Calculated properties

When a CuInP2S6-type monolayer of CuBiP2S6 at the transition state of uniform polarization reversal (the polar form is taken with its dipole pointing up, doped by two symmetric gates, carriers at 300 K, atoms held fixed) is calculated with LDA (remark: not checked against measurements), the electronic free energy relative to its polar form with 10×10¹³ holes per cm² is 62.10 meV per 10-atom cell, the electronic free energy relative to its polar form with 3×10¹³ holes per cm² is 123.96 meV per 10-atom cell, the electronic free energy relative to its polar form with 1×10¹³ holes per cm² is 149.02 meV per 10-atom cell, the electronic free energy relative to its polar form with no carriers is 163.00 meV per 10-atom cell, the electronic free energy relative to its polar form with 1×10¹³ electrons per cm² is 156.02 meV per 10-atom cell and the electronic free energy relative to its polar form with 3×10¹³ electrons per cm² is 142.60 meV per 10-atom cell.

We ran HSE on an Al vacancy near the interface of SiO2 on polar Al0.25Ga0.75N surfaces (1.4 Å inside Al0.25Ga0.75N from its N-polar (000-1) interface with SiO2 (interface 2), bonded to 4 N) (remark: one site in one model; the defect moves or rebonds away from this site; this method missed its lab check) and found that its isotropic N-14 hyperfine coupling of the atom with the most spin (charge state +1) is 57.7 MHz.

We ran HSE on an O-vacancy defect with NH added, near the a-HfO2/a-Al2O3 heterointerface (in the amorphous Al2O3, 0.1 Å away from interface 1) (remark: one site in one model) and found that its net spin moment (charge state -1) is 1 μB and its largest Hirshfeld spin of one atom, on Al (charge state -1) is 0.23 μB.

We ran B3LYP-D4/C-PCM with 12 explicit outer waters on aqueous [Co(C6H12NO4)(H2O)2]⁺ (octahedral, quartet, ligand bound by 2 alcohol OH, 1 amine N and 1 carboxyl O, protonated at coordinated alcohol O ×2; ligand, in any protonation state: bicinate) and found that its mean bond length from Co to the ligand's carboxyl O is 2.080 Å, its mean bond length from Co to the ligand's alcohol OH is 2.167 Å, its mean bond length from Co to the ligand's amine N is 2.185 Å, its mean bond length from Co to water is 2.125 Å, its number of hydrogen bonds donated to the outer waters is 6 and its number of hydrogen bonds accepted from the outer waters is 5.

When a free-standing (112) nanofilm (thickness 0.94 nm) of Al3Hf (I4/mmm, tetragonal) (TiAl3-type structure, 4-atomic-layer film) is calculated with PBEsol + non-self-consistent spin-orbit coupling on rescaled r2SCAN geometries, the density of states at the Fermi level is 0.448 states/(eV atom).

We ran HSE on Cu migration by the interstitial mechanism in CaF2 (Fm-3m) (path: the lowest for long-range travel, charge +2) (remark: not checked against measurements) and found that its migration barrier is 1.89 eV.

We ran rev-vdW-DF2//r2SCAN+rVV10 on the reaction AsH3(g) → AsH2* + H* (dissociative adsorption; AsH2 goes to the Ga atom and H to the Bi atom) at two bonded surface atoms (bare Ga and bare Bi) on adsorbate-free GaAs(110) (in-plane supercell area 1.35 nm²) (remark: r2SCAN+rVV10 missed its lab check on barriers) and found that its activation barrier (from the adsorbed state) is 0.94 eV, its transition-state energy (relative to the separated reactants) is 0.45 eV and its reverse barrier is 0.45 eV.

We ran RPBE//rev-vdW-DF2 on SiCl2F2 adsorbed on Si/Ti-terminated Ti5Si3(0001) (remark: the same calculation in rev-vdW-DF2 missed its lab check; the program warned about an electronic state) and found that its adsorption energy (negative if bound) is -0.97 eV and its formation energy (against HF(g), SiH4(g), HCl(g) and H2(g)) is -4.65 eV.

We ran HSE06 on r2SCAN+rVV10 geometries on polar orthorhombic (Pca21) Hf0.5Zr0.5O2 with Y on 12.5% of the cation sites and compensating vacancies on 3.12% of the O sites (clamped to the polar phase's (111) plane at -2% biaxial strain, in its own lowest orientation, one quasi-random Hf14Zr14Y4O62 cell) (remark: not checked against measurements) and found that its theoretical band gap (counting any defect levels) is 5.37 eV.

We ran LAK on r2SCAN geometries on an O atom (bonded to 2 Ga and 1 Zn; 1.97 Å from the defect) at an O vacancy holding two H (charge +2; as one H on metal and a hydroxyl; the missing O was bonded to 2 Ga and 1 Zn; nearest metals Ga at 1.9 Å, Ga at 2.2 Å, Zn at 2.6 Å, Ga at 3.0 Å and Ga at 3.6 Å) in amorphous mixed oxide of indium, gallium and zinc in the atomic proportions 1:4:1 (remark: such values missed their lab check; a learned potential made the glass) and found that its quadrupole coupling C_Q of ¹⁷O is 4.31 MHz.

We ran HSE06 ΔSCF on r2SCAN geometries on an In atom (neighbours O at 2.02, 2.27, 2.27 and 2.30 Å; H at 1.77 Å; nearest metal In at 3.01 Å; 1.77 Å from the defect) at an O vacancy holding one H (charge -1; as H on metal; the missing O was bonded to 3 In and 1 Zn; nearest metals In at 1.8 Å, In at 2.3 Å, Zn at 2.7 Å, In at 3.7 Å and In at 3.8 Å) in a-In-Zn-O (cation ratio In:Zn = 2:1) (remark: not checked against measurements; a learned potential made the glass; it may ionize in a larger cell; metals trap two of the electrons, and in HSE06 such forms are almost never as stable as charge +1; without the cell's charged background, about 0.2 eV higher per unit of positive charge) and found that its core-level In 3d binding-energy shift (relative to its element's mean in the defect-free film) is 0.32 eV.

We ran LAK on r2SCAN geometries on an O atom (bonded to 2 Ga and 1 Zn; 2.66 Å from the defect) at interstitial H (charge +1; as a hydroxyl; nearest metals Zn at 2.4 Å, Ga at 2.5 Å, Ga at 2.8 Å, Ga at 2.8 Å and Ga at 2.9 Å) in a-Ga-Zn-O (cation ratio Ga:Zn = 2:1) (remark: such values missed their lab check; a learned potential made the glass; includes a lasting rearrangement of the glass; the sign means little, as η is near 1) and found that its quadrupole coupling C_Q of ¹⁷O is 4.45 MHz.

We ran LC-ωPBE-D3(BJ)/SMD//B3LYP-D4 on the H3PO4-assisted Ge-Si hydrolysis step in aqueous etching of SiGe (modeled by the Ge(SiH3)3-SiH3 cluster) (with 3 extra water molecules treated explicitly, 1 mol L⁻¹ etchant, direct pathway involving no adduct) (remark: this method missed its lab check) and found that its Gibbs energy of the reactant complex relative to the separated reactants (25 °C) is 34.0 kJ/mol, its Gibbs energy of the transition state relative to the separated reactants (Ge-O forms, Ge-Si breaks and H transfer, 25 °C) is 200.5 kJ/mol and its Gibbs energy of the product complex relative to the separated reactants (25 °C) is 53.9 kJ/mol.

When the tetragonal (P42/nmc) phase of Hf0.5Zr0.5O2 doped with Sr on 6.25% of cation sites, with 3.12% of the O sites vacant for charge compensation (in-plane lattice fixed to the polar phase's (111) plane at +2% biaxial strain, most stable orientation of this phase, one Hf15Zr15Sr2O62 special quasirandom structure) is calculated with HSE06 on r2SCAN+rVV10 geometries (remark: the same calculation in r2SCAN+rVV10 missed its lab check; the tetragonal cell is distorted, and is tetragonal only on average), the energy relative to the polar Pca21 film is -17.7 meV per formula unit.

We ran r2SCAN+rVV10 on a 5-atom Fe cluster on TiN(111), with a full layer of F in the places of the next N (lowest heaped or upright form) (remark: an idealized termination) and found that its shortest Fe-Fe distance within the cluster is 2.27 Å, its shortest distance to a surface F atom is 2.04 Å, its net Bader charge on the cluster is 0.63 e, its net Hirshfeld spin moment on the cluster is 16.5 μB and its adhesion energy against the free cluster frozen in this shape (positive if bound) is 0.78 eV.

We ran r2SCAN-D4/SMD//B3LYP-D4 with no outer waters on the aqueous conversion of [Mg(C6H5O7)(OH)(H2O)2]²⁻ (octahedral, singlet, ligand bound by 1 alcohol OH and 2 carboxyl O, protonated at coordinated alcohol O) to [Mg(C6H5O7)(OH)(H2O)3]²⁻ (octahedral, singlet, ligand bound by 1 alcohol OH and 1 carboxyl O, protonated at coordinated alcohol O) (balanced by liquid water; ligand, in any protonation state: citrate) (remark: not checked against measurements) and found that its standard Gibbs energy change at 25 °C is 20.4 kJ/mol.